Calculated properties

Formula & Space group & Case & Method & Computed VBM–CBM gap [eV] \\
\hline
ScHf2N3 & P-3m1 & - & r²SCAN+SOC & 0.00 \\
triclinic BaCu$_2$GeS$_3$Se & P1 & - & DFT-r2SCAN & 1.04 \\
tetragonal CdGaZr$_4$ & I422 & -1% [110] uniaxial strain & DFT-HSE06 & 0.00 \\
cubic BiHfNi & F-43m & (110) biaxial strain, ε$_∥$ = +3%, ε$_⊥$ = 0 & mBEEF & 0.00 \\
tetragonal Au$_2$InMgZr$_8$ & I4/mmm & - & HISS & 0.00 \\
monoclinic Nb$_3$Ta$_2$W & Cm & - & DFT-HSE06 & 0.00 \\
smithsonite (zinc carbonate) & - & (11-20) in-plane biaxial strain of -1% & DFT-PBEsol & 3.65 \\
Ca2Ga2Se5 & P-3m1 & - & GW (G0W0@r²SCAN) & 1.39 \\